{"compound": "gaseous BMe2(AsH3)", "system": "name: (arsine)dimethylboron", "method": "r2SCAN-D4//ωB97X-D3(BJ)", "remark": "not checked against measurements; the neutral has a lower form; this method's vertical and adiabatic electronic energies are in an impossible order, so at least one is poor", "AEA (anion rearranges) [eV]": 3.22}
{"compound": "gaseous BCl(PH3)", "system": "name: chloro(phosphine)boron", "method": "r2SCAN-D4//ωB97X-D3(BJ)", "remark": "not checked against measurements; a ground state's spin is unsure; the neutral has a lower form; this method's vertical and adiabatic electronic energies are in an impossible order, so at least one is poor", "AEA (anion rearranges) [eV]": 3.43}